Simulation summary

Within r2SCAN+rVV10, the etch step (*N)SnF3 + HCl(g) → *NH + SnClF3(g) (HCl breaking the last Sn-N back bond; once the site has reacted with 2 HF; Sn in place of the reacting Si atom; the site also has a dative bond to *NH; the site also has a dative bond to *NH2) on β-Si₃N₄(0001) (NH₂: 6.0 nm⁻², NH: 6.0 nm⁻²) (computational cell spanning 1.50 nm² in the surface plane) is found to have a d(N–H) of the new bond in the product of 1.01 Å.